{"formula": "HfO₂ (amorphous, 6.7 surface OH per nm²)", "case": "C atom (bonded to H and 2 C; one of 4 alike) of intact adsorbed benzotriazole, coverage 0.84 per nm²", "xc": "HSE06 ΔSCF on r2SCAN+rVV10 geometries", "remark": "not checked against measurements; one small patch, and a learned potential made the glass", "core-level C 1s binding-energy shift (relative to C bonded to H and 2 C in gaseous benzotriazole, 1.38 and 1.40 Å from its heavy neighbours) [eV]": -0.70}
{"formula": "thermal ALD of Rh on Rh(111) from Rh(C2H4)2Cp, then O2, then NH3", "case": "doses: 10 Pa for 2 s then 100 Pa for 10 s then 100 Pa for 10 s, with 5 s purges", "xc": "a mean-field microkinetic model on r2SCAN+rVV10//rev-vdW-DF2 (worse than guessing on published processes)", "remark": "this model missed its lab check; the model has no sink for the precursor's carbon, so any that stays limits growth; the slab's lower magnetic state isn't used", "bottom of the ALD process temperature window, scan of 50–400 °C [°C]": 225}
{"formula": "an O vacancy near the interface of amorphous Al2O3 on amorphous InGaZnO4", "case": "5.1 Å into the amorphous Al2O3 from interface 2, at a site bonded to 3 Al", "xc": "HSE06", "remark": "one site in one model; this method missed its lab check", "isotropic Al-27 hyperfine coupling constant of the atom with the largest spin density, charge state +1 [MHz]": 588.8}
{"formula": "one Bi atom on free-standing graphene with a divacancy whose 4 rim atoms are replaced by N", "case": "where it lands, in a periodic sheet of 70 atoms", "xc": "r2SCAN+rVV10", "work function on the adatom side of the sheet [eV]": 3.33}